{"compound": "In0.5625Al0.4375P/GaAs on In0.4375Ga0.5625As(001)", "method": "HSE06 + SOC", "conduction band discontinuity ΔEc (positive if higher in GaAs) [eV]": -0.416, "valence band discontinuity ΔEv (positive if higher in In0.5625Al0.4375P) [eV]": -0.700, "computed bandgap of In0.5625Al0.4375P [eV]": 1.92, "computed bandgap of GaAs [eV]": 0.806}
{"compound": "SrZn2As2(0001) with a Pt(111) overlayer", "method": "r2SCAN+rVV10", "remark": "this method failed a lab check: work of separation", "interfacial work of separation [J/m2]": 2.22}